{"formula": "BN", "case": "B knock-on, hexagonal BN structure, bonded to 3 N, 192-atom cell at 0 K, at r2SCAN+rVV10's lattice, kicked about 3° off [0001], 88° from pointing at a bonded neighbour, on a line that passes 0.2 Å from the N atom 3.2 Å ahead, one trajectory after a recoil of 39.1 eV", "xc": "r2SCAN molecular dynamics", "residual B vacancy count": 0.00, "residual N vacancy count": 1, "residual misplaced atom count (interstitial, shifted or anti-site)": 2, "number of atoms relocated to another lattice site of their own species": 0.00, "final PKA distance d_final from its starting site [angstrom]": 0.0}